Computed values

compound; space group; case; method; remark; result
TaHf₃S₇Se; P3m1, no. 156; substitutional Cl on the S site (ClS) (site 4 of 7), 1 in every 28 substituted; optB88-vdW; doubtful: it includes the strain energy of another functional's geometry; energy of substitution -0.53 eV
BiYO₂I₂; P4mm, no. 99; neutral vacancy on the I sublattice (VI) (next to 1 Bi, 8 I, 4 O and 4 Y), cell size N_atoms = 24; r2SCAN+D3(BJ); -; "mean outward relaxation of the nearest neighbours around the defect -0.001 Å; maximum host-atom displacement 0.055 Å"
PbZrO₄; I4₁md, no. 109; (100) facet, film thickness 10.4 Å; r²SCAN; -; E_surf 1.04 J m⁻²
Ga₇As₆Sb; I-4m2, no. 119; neutral vacancy on the As sublattice (VAs) (site 3 of 3), 28-atom supercell, referenced to the pure elements; r2SCAN+SOC; doubtful: it includes the strain energy of another functional's geometry; E_form 3.28 eV
antiperovskite InSc₃N; Pm-3m, no. 221; substitutional W on the In site (WIn), 1 in every 8 substituted; MS-B86bl; -; density of states within about 0.4 eV of the Fermi energy 0.475 states/eV per atom
Ti₄Sr₄O₁₁; Pmm2, no. 25; -; GGA-PBEsol; -; magnetization M 0.07 μ_B/atom
chalcopyrite cadmium silicon arsenide; I-42d, no. 122; substitutional Se on the As site (SeAs), 1 in every 16 substituted; r²SCAN; -; "lattice parameter a 5.920 Å; unit-cell edge length c 11.03 Å; avg. dopant–NN distance (4 neighbors) 2.615 Å; relative change in volume per atom 0.884 %"
Lu₈C₃N; R-3m, no. 166; -; r2SCAN+SOC; -; density of states within about 0.4 eV of the Fermi energy 0.492 states/eV per atom
NiCrSrP₂; I-4m2, no. 119; -; HSE; doubtful: it includes the strain energy of another functional's geometry; enthalpy of formation -0.60 eV per atom
SnGe₄; I4₁/a, no. 88; (100) facet, d_slab = 9.2 Å, hydrogen termination; GGA-PBEsol; -; calculated energy gap 1.35 eV
Cs₂GeI₄; I4/mmm, no. 139; (100) facet, film thickness 8.7 Å; HSE; -; E_surf 0.12 J m⁻²
InLa₄Te₃; I4/mmm, no. 139; -; r²SCAN; -; average volume per atom 34.7 A^3/atom
Sc₂SbBi; P6₃/mmc, no. 194; substitutional P on the Sb site (PSb), P doping level: 25%; HSE03; -; density of states within about 0.4 eV of the Fermi energy 0.196 states/eV per atom
ZrFe12; Immm; -; r²SCAN; -; "density of states within about 0.4 eV of the Fermi energy 0.579 states/eV per atom; spin polarisation in the vicinity of the Fermi level -40.91 %; maximum local spin moment 2.883 Bohr magnetons"
Ag₃TeSeS₂F; Cm, no. 8; -; WC; doubtful: it includes the strain energy of another functional's geometry; enthalpy of formation -0.23 eV per atom
Zn₃BeS₂Se₂; Cmm2, no. 35; neutral vacancy on the Se sublattice (VSe), cell size N_atoms = 32; r²SCAN; -; "mean outward relaxation of the nearest neighbours around the defect -0.280 Å; maximum host-atom displacement 0.592 Å"